Simulation summary

GaInS₂ (Pmn2₁)
functional: r²SCAN+rVV10
bulk elastic modulus: 37 GPa

Mn₅Zn₆Ge₂SiN₁₄ (P1)
functional: r²SCAN
bulk elastic modulus: 165 GPa

NiCoV₂ (P4/mmm)
functional: GGA-PBEsol
magnetic moment: 0.00 Bohr magnetons per atom

Nd₃ON₂ (P-3m1)
functional: r²SCAN, from the optical spectrum
free-carrier plasma energy: 4.36 eV

Ta₁₆TiZr₃N₂₄ (C2/m)
functional: r²SCAN
volumetric mass density: 11.93 g/cm^3
decomposition energy ΔEd (compound minus competing phases): 110 meV/atom
atomization energy per atom: 7.36 eV per atom
electronic DOS g(EF): 0.12 per eV per atom

rock salt MgTe, temperature: 900, bands: hse06, carriers: electrons, doping: 19
functional: strained cells' levels (r²SCAN, without spin-orbit coupling)
deformation potential Ξ of the conduction band: 2.4 eV

Al₂AcLaO₆ (Fm-3m)
functional: r²SCAN
ΔHf: -3.60 eV per atom

Be₂MgO₃ (Imm2)
functional: HSE
calculated bandgap energy: 6.88 eV